{"compound": "ordered Hf0.5Zr0.5S2", "system": "two-dimensional structure", "method": "HSE", "electron affinity [eV]": 4.99}
{"compound": "Ti3Ni3GeSi2", "system": "(10-10)-oriented slab, about 10 Å thick (on the ordered crystal's own axes), with Sn for the outermost Si", "method": "HISS", "vacuum work function [eV]": 4.02}
{"compound": "HgTe", "space_group": "P3_221", "system": "Pt(Hg) center, 1 in 12", "method": "r²SCAN", "substitution energy E_sub [eV]": 0.56}
{"compound": "C15 ZrCo2", "space_group": "Fd-3m", "system": "La(Zr) center, 1 in 8", "method": "r²SCAN", "N(E) within ~0.4 eV of EF [states/eV per atom]": 1.210}
{"compound": "TiNbNi2Zn2", "space_group": "P-3m1", "method": "GGA-PBEsol", "N(E) within ~0.2 eV of EF [states/eV per atom]": 0.427, "VRH shear modulus G [GPa]": 77.17, "Hill Young's modulus EH [GPa]": 201.4, "second-order elastic constant C11 [GPa]": 305.4, "second-order elastic constant C12 [GPa]": 128.2, "second-order elastic constant C13 [GPa]": 91.32}
{"compound": "TiAl7", "space_group": "C2/m", "system": "neutral Va(Al) center (site 4 of 4), 32-atom cell, Al-rich", "method": "r²SCAN", "defect formation enthalpy ΔHf [eV]": 1.68}
{"compound": "MgCu2GeSe4", "space_group": "I-42m", "system": "(100) surface plane, 8.6 Å film", "method": "r²SCAN", "γ_surf [J m-2]": 0.86}
{"compound": "InSiTe3", "system": "neutral Va(Te) center in a sheet, 30-atom cell", "method": "vdW-DF3-opt2", "remark": "doubtful", "electron affinity [eV]": 4.64}